Calculated properties

formula  space group  method  phonon free energy at 50 K [meV atom⁻¹]  phonon free energy at 100 K [meV atom⁻¹]  phonon free energy at 200 K [meV atom⁻¹]  phonon free energy at 298 K [meV atom⁻¹]  phonon free energy at 600 K [meV atom⁻¹]  phonon free energy at 1000 K [meV atom⁻¹]
barium silver selenide BaAg2Se2  Pnma, No. 62  r2SCAN+rVV10  17  8  -23  -66  -243  -538
AlSiCN  P3m1  r²SCAN  105  105  102  95  46  -69
SrAgSe2O6  C2/c, No. 15  r²SCAN  59  56  42  19  -87  -283
sodium lithium niobium oxide NaLiNb2O4  P-3m1, No. 164  r²SCAN  70  69  64  52  -22  -175
strontium nickel fluoride SrNi2F8  C2, No. 5  r2SCAN+U  55  53  42  22  -77  -265
Rb3NbO8  I-42m, No. 121  r²SCAN  57  53  36  11  -103  -310
iron hafnium germanide Fe2HfGe  Fm-3m, No. 225  r²SCAN  38  36  23  0.0  -115  -325
Sr3InRhO6  R-3c  r²SCAN  54  52  41  22  -77  -264
silver gold fluoride AgAuF4  I4/mcm, No. 140  r²SCAN  42  38  19  -10  -137  -364
Cd2Si2As3P  C2, No. 5  r²SCAN  39  35  17  -11  -138  -364
Ba-Ni-Sn compound BaNiSn3  I4mm, No. 107  r²SCAN  20  14  -13  -52  -214  -490
calcium gallium phosphide Ca3GaP3  Cmce, No. 64  r²SCAN  36  33  18  -8  -130  -351
Ga2Cu2TeSe3  C2, No. 5  r²SCAN  27  22  -1  -34  -180  -433
C15 Cr2Ti  -  r²SCAN  46  45  35  16  -84  -275
platinum rhodium fluoride PtRhF6  P-1, No. 2  r²SCAN  56  54  42  23  -75  -262
α-OsP4  P21/c, No. 14  r²SCAN  61  60  52  36  -50  -220
Ga2Sr2SiO7  P21, No. 4  r²SCAN  71  69  59  42  -47  -218
silver scandium zirconium selenide AgScZrSe4  Imma, No. 74  r2SCAN+rVV10  26  21  -2  -36  -184  -440
Cd3Te2Se  Cc  r2SCAN+rVV10  18  10  -21  -63  -238  -529
tetragonal double perovskite TaYBa2O6  -  r²SCAN  52  49  35  12  -97  -299
SnSbO4  Cmmm, No. 65  r²SCAN  62  61  51  33  -57  -233
VIrGe  F-43m  r²SCAN  37  35  20  -5  -124  -340
K2CO3  P21/c, No. 14  r²SCAN  81  78  63  40  -63  -252
strontium chromium fluoride SrCrF4  I4/mcm, No. 140  r2SCAN+U  45  43  29  5  -106  -312